Computed values

Q: What does r2SCAN meta-GGA give for ScHf3N4 [Pm-3m]?
A: The magnetic moment is 0.00 μB per atom.

Task: estimate the r2SCAN meta-GGA result for Li5AlF8 [P4332].
Answer: magnetic moment 0.00 μB per atom

Task: estimate the r2SCAN+rVV10 result for La4Rh2Au [I-42d].
Answer: magnetic moment 0.00 μB per atom

Task: estimate the r2SCANh result for Zn15SnS16 [I-43m].
Answer: magnetic moment 0.00 μB per atom

Task: estimate the r2SCAN meta-GGA result for U3Ni3As4 [I-43d].
Answer: magnetic moment 0.60 μB per atom

Q: What does r2SCAN+rVV10 give for stannum indium sulfide [R3m]?
A: The magnetic moment is 0.00 μB per atom.

Task: estimate the r2SCAN meta-GGA result for Mg3CdO4 [Pm-3m].
Answer: magnetic moment 0.00 μB per atom

Task: estimate the r2SCAN+rVV10 result for NaLiLa6Co4Zn2B4 [P4mm] (remark: the magnetic order is undecided).
Answer: magnetic moment 0.04 μB per atom

Task: estimate the r2SCAN+U result for Bi7CuNi3AsO24 [Cmme] (remark: the magnetic order is undecided).
Answer: magnetic moment 0.04 μB per atom

Task: estimate the r2SCAN meta-GGA result for CoNi3Ge4 [Pmn21].
Answer: magnetic moment 0.00 μB per atom

Task: estimate the r2SCANh result for Cu16In8Al7TcS32 [P-4].
Answer: magnetic moment 0.00 μB per atom

Task: estimate the r2SCAN meta-GGA result for Co6O7(OH)5 [P21/m] (remark: the magnetic order is undecided).
Answer: magnetic moment 0.00 μB per atom

Q: What does r2SCAN+rVV10 give for cadmium(II) sulfide [P4/nmm]?
A: The magnetic moment is 0.00 μB per atom.

Task: estimate the r2SCAN meta-GGA result for Zr6N5 [C2/m].
Answer: magnetic moment 0.00 μB per atom

Q: What does r2SCAN+rVV10 give for MoAlSi [Fdd2]?
A: The magnetic moment is 0.00 μB per atom.

Q: What does r2SCANh give for La6Cu7ScO14 [R-3]?
A: The magnetic moment is 0.00 μB per atom.

Q: What does r2SCAN+rVV10 give for PbMn2O6 [P-31m]?
A: The magnetic moment is 0.00 μB per atom.

Q: What does r2SCAN+rVV10 give for BaO3 [P-421m]?
A: The magnetic moment is 0.00 μB per atom.

Q: What does r2SCAN meta-GGA give for NiHf3O8 [P1]?
A: The magnetic moment is 0.00 μB per atom.

Q: What does r2SCAN meta-GGA give for hafnium metal [Imm2]?
A: The magnetic moment is 0.00 μB per atom.

Q: What does r2SCAN meta-GGA give for MnNi2In2 [P-3m1]?
A: The magnetic moment is 0.00 μB per atom.

Q: What does r2SCAN meta-GGA give for LaGdO3 [P3m1] (remark: the magnetic order is undecided)?
A: The magnetic moment is 1.40 μB per atom.

Task: estimate the HSE06+D3 result for Cs6Sb2Se7 [P-1].
Answer: magnetic moment 0.00 μB per atom

Task: estimate the r2SCAN+rVV10 result for LaSCl [R-3m].
Answer: magnetic moment 0.00 μB per atom